DFT results

formula & space group & case & method & result \\
\hline
rhombohedral NbZrSn₂O₆ & R3m & in the Sn₂ZrTiO₆ lattice & PBEsol & average DOS within approximately ±0.2 eV of the Fermi level 0.456 states/eV per atom \\
In2GaAs3 & P3m1 & - & PET-OMAD-S (machine-learned potential) & V/N 26.4 Å³/atom \\
trigonal V₅Na₃O₁₄ & P31m & - & r2SCAN & maximum local spin moment 0.000 Bohr magnetons \\
monoclinic AlScBi₂O₆ & C2/m & - & PBEsol & V/N 12.4 Å³/atom \\